bixbyite In2O3 [Ia-3], Ir on In's site, charge +3, spin 3/2, on the In site with 6 O at a mean 2.18 Å, about S6 symmetry, nucleus: In with 6 O at 2.12 to 2.26 Å, 6.12 Å from the atom with the most spin, mean of 6 alike | r2SCAN on HSE06 geometries | NQCC of ¹¹⁵In: 100 MHz | spin-up minus spin-down electron count in the atom's Voronoi cell: 0.000 electrons